At the DD-r²SCANH level, CdMgZnSSe2 (Cc, monoclinic) (uniaxial strain ε = -0.75% along [010]) shows a theoretical band gap of 3.31 eV. At the HSE level, Ta4WRu (P4/mmm, tetragonal) shows a theoretical band gap of 0.00 eV.